Simulation summary

Mg5ZnO6 (Cmmm) by DFT-r2SCAN → mean atomic volume 9.3 Å³ per atom
Nowotny–Juza LiCdAs(110), thickness t = 8.9 Å by DFT-r2SCAN (remark: doubtful: it includes the strain energy of another functional's geometry) → surface energy γ 0.57 J m⁻²
cristobalite-type BAsO4(100) (I-4), thickness t = 4.5 Å by DFT-PBEsol → surface energy γ 1.37 J m⁻²
Zn4ZrSb2As2 (P4/mmm), Hf dopant on a Zr site, 1/4 substitution by r²SCAN+rVV10 → average DOS within approximately ±0.4 eV of the Fermi level 0.256 states/eV per atom
B1 MgO by rVV10 → modulus of rigidity (Hill average) 119.4 GPa, E_VRH 284.3 GPa, single-crystal elastic constant C11 275.1 GPa, single-crystal elastic constant C12 91.83 GPa, single-crystal elastic constant C44 142.6 GPa, Poisson's ratio (Voigt–Reuss–Hill average) 0.190 [expt.: shear modulus = 129 GPa (isotropic-solid value), Young's modulus = 310 GPa (NaCl type, polycrystal), C11 = 289.2 GPa (rock-salt, single crystal, 293 K), C12 = 93 GPa (cubic), C44 = 156.13 GPa (single crystal, 298 K), Poisson's ratio = 0.18 (cubic)]
AgCrS2(11-20) (R3m), thickness t = 7.1 Å by DFT (LDA) (remark: doubtful: it includes the strain energy of another functional's geometry) → surface energy γ 0.86 J m⁻²
ordered Cd0.4Hg0.2Zn0.4S (R3m) by Stillinger-Weber (force field) → mean atomic volume 22.7 Å³ per atom
HfSn2TeSe5, two-dimensional crystal by PET-MAD-S 1.6 (machine-learned potential) → E_form -0.68 eV atom⁻¹
β-NaFeO2-type LiInSe2(010), thickness t = 17.1 Å by PBE0@PBE → electron affinity 3.80 eV
rock-salt MgS (Fm-3m), neutral Mg interstitial, 54-atom cell by PBE+D3(BJ) (remark: doubtful: the moment doesn't fit the electron count, so bands are partly filled on this k-mesh) → calculated largest spacing between adjacent energy levels near the Fermi level 2.602 eV, calculated energy separation between the highest filled and lowest empty states 0.000 eV
Sn2CGe (Cm), Ga dopant on a Sn site (next to 1 C), 1/18 substitution by DFT-PBE → cell length a 13.05 Å, b lattice parameter 3.894 Å, lattice parameter c 11.47 Å, average distance from the impurity site to its closest neighbour 2.039 Å, relative change in volume per atom -1.628 %
rock-salt TiN(110) (Fm-3m), thickness t = 7.5 Å by DFT (LDA) (remark: doubtful: it includes the strain energy of another functional's geometry) → surface energy γ 3.21 J m⁻²
YSc3In3N7 (R3m) by PET-OMat-S (machine-learned potential) → modulus of rigidity (Hill average) 101.7 GPa, E_VRH 255.1 GPa, single-crystal elastic constant C11 334.6 GPa, single-crystal elastic constant C12 105.3 GPa, single-crystal elastic constant C13 86.38 GPa, single-crystal elastic constant C33 328.9 GPa
MgPbSeTe (R3m), neutral missing Se atom, 28-atom cell, chemical potentials of the pure elements by DFT-PBE (remark: doubtful) → formation energy E_f 2.51 eV
ordered GaSb0.75As0.25 (P-43m) by DFT-PBEsol → speed of sound (longitudinal, polycrystalline) 4.230 km s⁻¹, polycrystalline shear wave velocity 2.437 km s⁻¹, Debye temperature (elastic) 268.4 K
MgCdTe2 (R3m), (11-20) surface, 9.2 Å film by DFT-r2SCAN → calculated smallest direct gap 2.383 eV